Computed values

- self-standing CeO2(111) film of 6 cationic layers derived from the bulk Fm-3m fluorite structure, dopants in the second cation layer: 1 Hf for Ce in a bare 1×2 cell of 102 Å²: r2SCAN+rVV10 (remark: not checked against measurements) solution energy (taking up monoclinic HfO2 and giving off fluorite CeO2) 0.745 eV per Hf, doping-induced shift of the dopant-side vacuum level relative to the far-side vacuum level 0.00 eV
- m-ZrO2 (001) slab in vacuum (P21/c, 6 cation layers), 1 Hf (on Zr) per 54 Å² 2×1 cell, clean faces, dopants in the first cation layer: r2SCAN on r2SCAN+rVV10 geometries (remark: not checked against measurements) solution energy (taking up monoclinic HfO2 and giving off monoclinic ZrO2) 0.076 eV per Hf, doping-induced shift of the dopant-side vacuum level relative to the far-side vacuum level 0.04 eV